When L12 Pt3Al is calculated with r²SCAN, the Poisson's ratio (Voigt–Reuss–Hill average) is 0.320, the polycrystalline longitudinal sound velocity is 4.706 km s⁻¹, the aggregate shear-wave velocity V_S is 2.421 km s⁻¹ and the θ_D from elastic constants is 329.4 K. When WNi3 [Pm-3n] is calculated with HSE06, the Poisson's ratio (Voigt–Reuss–Hill average) is 0.372. We ran r²SCAN on ordered ZrCuAl0.25Ga0.75 [P-43m] and found that its Poisson's ratio (Voigt–Reuss–Hill average) is 0.272, its polycrystalline longitudinal sound velocity is 5.573 km s⁻¹, its aggregate shear-wave velocity V_S is 3.119 km s⁻¹ and its θ_D from elastic constants is 396.3 K. We ran PET-OMat-S (machine-learned potential) on Ta6RhNi [Pm-3] and found that its Poisson's ratio (Voigt–Reuss–Hill average) is 0.329, its polycrystalline longitudinal sound velocity is 4.419 km s⁻¹, its aggregate shear-wave velocity V_S is 2.229 km s⁻¹ and its θ_D from elastic constants is 290.4 K. We ran SevenNet-0 (machine-learned potential) on MgIn5O8 [F-43m] and found that its Poisson's ratio (Voigt–Reuss–Hill average) is 0.365, its polycrystalline longitudinal sound velocity is 5.461 km s⁻¹, its aggregate shear-wave velocity V_S is 2.515 km s⁻¹ and its θ_D from elastic constants is 349.4 K. We ran GGA-PBEsol on Rb2LiHgF6 [Fm-3m] (remark: doubtful) and found that its Poisson's ratio (Voigt–Reuss–Hill average) is 0.346, its aggregate shear-wave velocity V_S is 1.659 km s⁻¹ and its θ_D from elastic constants is 224.3 K.